Computed values

CsCu2I3 (Cmcm) / PBEsol / directionally averaged hole effective mass (harmonic mean): 1.123 mₑ
trigonal ordered In0.75Ga0.25Se (#156), +2% (10-10) biaxial strain, out-of-plane dimension fixed / PBE+D3(BJ) (remark: doubtful: the gap is so narrow that the bands may be inverted) / directionally averaged hole effective mass (harmonic mean): 0.115 mₑ
Sr3PCl3 (Pm-3m) / PBE / directionally averaged hole effective mass (harmonic mean): 0.412 mₑ
monoclinic SSeSr (#9) / LDA / directionally averaged hole effective mass (harmonic mean): 1.090 mₑ / Voigt–Reuss–Hill shear modulus: 20.21 GPa / Young's modulus E in the Hill approximation: 53.16 GPa
orthorhombic ordered Si0.5Ge0.5 (#44), +1.6% strain along [100], no Poisson relaxation / PBEsol (remark: doubtful: the gap is so narrow that the bands may be inverted) / directionally averaged hole effective mass (harmonic mean): 0.146 mₑ
Na2CO3 (C2/m), +2% biaxial strain in the (010) plane / r²SCAN (remark: doubtful) / directionally averaged hole effective mass (harmonic mean): 2.928 mₑ
rocksalt strontium sulfide, +3% strain along [001], no Poisson relaxation / LAK / directionally averaged hole effective mass (harmonic mean): 0.618 mₑ / E_strained − E_unstrained: 7.826 meV/atom / uniaxial stress (tension positive): 3.048 GPa
trigonal Al4SSe2Te (#156) / LDA / directionally averaged hole effective mass (harmonic mean): 0.305 mₑ
hexagonal bismuth bromide (#182), under biaxial strain of -4.5% in the (0001) plane / rev-vdW-DF2 / directionally averaged hole effective mass (harmonic mean): 3.538 mₑ / E_strained − E_unstrained: 17.10 meV/atom / avg. in-plane stress (+ = tension): -1.930 GPa
wurtzite aluminum antimonide, under biaxial strain of +1.5% in the (0001) plane / MS2 / directionally averaged hole effective mass (harmonic mean): 0.237 mₑ / E_strained − E_unstrained: 5.156 meV/atom / avg. in-plane stress (+ = tension): 1.854 GPa [experimental value: unstrained AlSb (F-43m): hole mass 0.4 m_e (mean value)]
vacancy-ordered double perovskite rubidium hexachlorostannate, uniaxial strain ε = -3% along [110] / PBEsol (remark: doubtful) / directionally averaged hole effective mass (harmonic mean): 1.346 mₑ
orthorhombic ordered W0.5Mo0.5O3 (#35), uniaxial strain ε = -1.5% along [001] / r²SCAN (remark: doubtful) / directionally averaged hole effective mass (harmonic mean): 1.808 mₑ
orthorhombic Pb4SSeTe2 (#25) / PBE / directionally averaged hole effective mass (harmonic mean): 0.126 mₑ
orthorhombic ordered Sn0.5Si0.5O2 (#31) / r²SCAN / directionally averaged hole effective mass (harmonic mean): 1.556 mₑ
wurtzite aluminum nitride, uniaxial strain ε = +0.5% along [0001] / r²SCAN / directionally averaged hole effective mass (harmonic mean): 0.684 mₑ
geikielite (magnesium titanate), under biaxial strain of +2% in the (0001) plane / PBE (remark: doubtful) / directionally averaged hole effective mass (harmonic mean): 2.101 mₑ